We ran DFT-r2SCAN on Hg2TcF6 in P-1 and found that its EFG V_zz (Hg) is -30.8 ×10²¹ V/m², its Hg quadrupolar asymmetry parameter η_Q is 0.44, its magnitude of e²qQ/h at the Hg site is 288 MHz and its highest ν_NQR(Hg) is 149 MHz.

When HgIn2PaI6 in R3 is calculated with r2SCAN+rVV10, the EFG V_zz (Hg) is -1.44 ×10²¹ V/m², the Hg quadrupolar asymmetry parameter η_Q is 0.00, the magnitude of e²qQ/h at the Hg site is 13.5 MHz and the highest ν_NQR(Hg) is 6.75 MHz.

We ran DFT-r2SCAN on V15Au in Pmmm and found that its EFG V_zz (Au) is 2.06 ×10²¹ V/m², its Au quadrupolar asymmetry parameter η_Q is 0.63, its magnitude of e²qQ/h at the Au site is 27.2 MHz and its highest ν_NQR(Au) is 14.5 MHz.

We ran DFT-r2SCAN on Na2SnIr2S6 in C2/m and found that its EFG V_zz (Ir) is 6.66 ×10²¹ V/m², its Ir quadrupolar asymmetry parameter η_Q is 0.33, its magnitude of e²qQ/h at the Ir site is 131 MHz and its highest ν_NQR(Ir) is 66.9 MHz.

When RbAuTe in Pmma is calculated with r2SCAN+rVV10, the EFG V_zz (Au) is -41.8 ×10²¹ V/m² and the Au quadrupolar asymmetry parameter η_Q is 0.47.

When Pd5Cu2Au in Immm is calculated with DFT-r2SCAN, the EFG V_zz (Au) is -7.98 ×10²¹ V/m² and the Au quadrupolar asymmetry parameter η_Q is 0.73.

We ran DFT-r2SCAN on SrAu2Zn3 in P6/mmm and found that its EFG V_zz (Au) is -12.7 ×10²¹ V/m² and its Au quadrupolar asymmetry parameter η_Q is 0.00.

We ran DFT-r2SCAN on Ti3Pt3Al2 in P63/mcm and found that its EFG V_zz (Pt) is -7.31 ×10²¹ V/m² and its Pt quadrupolar asymmetry parameter η_Q is 0.04.